The reaction [C6H6N]* + HfCl4 → Cl* + [C6H6N]HfCl3 at a full inhibitor layer of aniline (bound by aniline → C6H6N* + H*; 2.7 per nm²) on bare amorphous Al2O3 (1.11 nm² cell) was studied in ωB97M-V//r2SCAN+rVV10 (remark: not checked against measurements; from a constrained structure, not a true saddle; one patch of a glass that a learned potential made; the products lie above the transition state), where its transition-state energy relative to the separated reactants equals -0.76 eV. Within ωB97M-V//r2SCAN+rVV10, the reaction O-H* + Ru(EtCp)2 → O-Ru(EtCp)* + EtCpH (Ru(EtCp)2 = bis(ethylcyclopentadienyl)ruthenium) at a full inhibitor layer of (dimethylamino)trimethylsilane (bound by SiMe3(NMe2) + H* → SiC3H9* + C2H7N; 3.1 per nm²) on hydroxylated monoclinic HfO2(-111), with 2.3 terminal OH and 2.3 bridging OH per nm² (1.31 nm² cell) (remark: not checked against measurements; from a constrained structure, not a true saddle) is found to have a transition-state energy relative to the separated reactants of 5.81 eV and a transition-state energy difference between the inhibited and uninhibited surfaces (inhibited − uninhibited, each at its best site) of 4.53 eV. The reaction MoO2Cl2 → MoO2Cl* + Cl* at a full inhibitor layer of butylphosphonic acid (bound by BuPO3H2 → PC4H10O3* + H*; 2.8 per nm²), less one molecule per cell, on wurtzite CoO(0001) with 5.7 bridging OH per nm² (a model of cobalt's native oxide) (1.40 nm² cell) was studied in rev-vdW-DF2//r2SCAN+rVV10 (remark: not checked against measurements; the inhibitors move aside, over an unknown barrier; this method nearly closes the oxide's gap), where its transition-state energy relative to the separated reactants equals -2.09 eV, its transition-state energy difference between the inhibited and uninhibited surfaces (inhibited − uninhibited, each at its best site) equals -0.02 eV and its ΔEr for forming the adsorbed products from the non-interacting reactants equals -2.22 eV. Within HSE06-D3(BJ)//r2SCAN+rVV10, the reaction [C2H3O2]* + MoCp2H2 → H* + [C2H3O2]MoH(C5H5)2 (MoCp2H2 = bis(cyclopentadienyl)dihydridomolybdenum) at a full inhibitor layer of acetic acid (bound by AcOH + NH2* → C2H3O2* + NH3; 4.3 per nm²), less one molecule per cell, on a-Si3N4 with an areal density of 4.3 per nm² for NH2 and 4.3 per nm² for NH (1.16 nm² surface unit cell) (remark: not checked against measurements; a higher saddle may lie on the way; an unconfirmed saddle; its edge-sharing tetrahedra may be unusually reactive; one patch of a glass that a learned potential made; the slab has a lower form) is found to have a transition-state energy relative to the separated reactants of 2.21 eV and an activation energy Ea referenced to the adsorbed state of 3.12 eV.